DFT results

With HSE06-D3(BJ)//r²SCAN+rVV10, we obtain for the reaction O-InMe2* + OH → O-InMe(OH)* + Me (ligand's substitution by a radical; following O-H* + InMe3 → O-InMe2* + CH4; the grafted In is bonded to one O and one OH of the surface) on α-cristobalite SiO2(101) slab with 4.9 single Si–OH groups per square nanometer of surface (1.63 nm² cell) (remark: not checked against measurements; an electron probably moves, or a bond changes, on adsorption; the surface has already gained unpaired spins) an adsorption energy before reaction (negative if bound) of -1.42 eV.